compound; space group; case; theory; volume per atom [Å^3/atom]
Si3GeC6; Cm; +1.5% biaxial strain in the (100) plane; PBEsol; 10.3
monoclinic Ga2Al2As2PSb; P2; -; PBEsol; 23.5
CsKLiInCl6; P3m1; -; r2SCAN; 28.1
Cu2PdZn3; P4/mmm; -; MACE-MPA-0 (machine-learned potential); 13.5
trigonal SnSi3; P3m1; -; MS2; 23.4
orthorhombic CuInSTe; I212121; -; N12; 25.1
monoclinic Cd4Hg2S3TeSe2; Cm; -; PBEsol; 27.5
trigonal Mg2In2S3Te2; P-3m1; -; HSE06+D3; 26.1